Calculated properties

Crystal  Space group  System  Theory  Result  experiment
TaZn5  P-62m  -  DFT-HSE06  mean density of states in a window of roughly ±0.2 eV centred on E<sub>F</sub> 0.474 states/eV per atom  -
ZrRu<sub>4</sub>Ga<sub>3</sub>  P4/mmm, #123  -  DFT-HSE06  mean density of states in a window of roughly ±0.2 eV centred on E<sub>F</sub> 0.496 states/eV per atom; shear modulus (VRH average) 104.5 GPa; Young's modulus (Voigt–Reuss–Hill average) 270.6 GPa; elastic stiffness constant C<sub>11</sub> 361.4 GPa; elastic stiffness constant C<sub>12</sub> 144.0 GPa; elastic stiffness constant C<sub>13</sub> 150.1 GPa  -
MnAl  Pm-3m, #221  -1.6% biaxial strain in the (110) plane  rSCAN  mean density of states in a window of roughly ±0.2 eV centred on E<sub>F</sub> 0.463 states/eV per atom; mean magnitude of the group velocity on the Fermi surface 5.845 10⁵ m/s; near-E<sub>F</sub> spin polarization -47.61 %; largest local magnetic moment (spin contribution) 3.440 Bohr magnetons  unstrained MnAl (τ, P4/mmm): ordered moment = 1.94 μB (for Mn)
ZrIrGe  P-6m2, #187  -  DFT-PBEsol  mean density of states in a window of roughly ±0.2 eV centred on E<sub>F</sub> 0.652 states/eV per atom; mean magnitude of the group velocity on the Fermi surface 4.353 10⁵ m/s; shear modulus (VRH average) 90.88 GPa; Young's modulus (Voigt–Reuss–Hill average) 236.2 GPa; elastic stiffness constant C<sub>11</sub> 375.6 GPa; elastic stiffness constant C<sub>12</sub> 189.4 GPa  -
RuNiZnGa  F-43m, #216  -  optB88-vdW  mean density of states in a window of roughly ±0.2 eV centred on E<sub>F</sub> 0.412 states/eV per atom; mean magnitude of the group velocity on the Fermi surface 5.116 10⁵ m/s  -
InB<sub>3</sub>Sb<sub>4</sub>  P-4m2, #115  -  DFT-HSE06  mean density of states in a window of roughly ±0.2 eV centred on E<sub>F</sub> 0.028 states/eV per atom  -
SrCo<sub>3</sub>Ga<sub>2</sub>  P6/mmm, #191  -  AM05  mean density of states in a window of roughly ±0.2 eV centred on E<sub>F</sub> 1.256 states/eV per atom; near-E<sub>F</sub> spin polarization -56.51 %; largest local magnetic moment (spin contribution) 0.599 Bohr magnetons  -
TaV<sub>2</sub>Si<sub>6</sub>  C222, #21  on the lattice of TaNb2Si6  DFT (LDA)  mean density of states in a window of roughly ±0.2 eV centred on E<sub>F</sub> 0.516 states/eV per atom  -